MgLa₁₂Al₃ [P4/mmm, tetragonal], neutral lanthanum-site vacancy (V_La) (site 4 of 5), 32-atom supercell, elemental reference states / PET-OMAD-S (machine-learned potential) / defect formation enthalpy ΔHf: 1.1 eV
Zr₃Ti₂Zn, slab model of the (110) surface, thickness ≈ 9 Å, V substituted for the outermost Ti / GGA-PBEsol / electronic density of states near the Fermi level (within about 0.2 eV): 1.234 states/eV per atom
Pt3Pd2Ga [C2/m] / HISS / theoretical energy band gap: 0.0 eV
Rb₂PBr₅ [I4mm, tetragonal] / PET-OMat-S (machine-learned potential) / formation energy from the elements: -1.2 eV/atom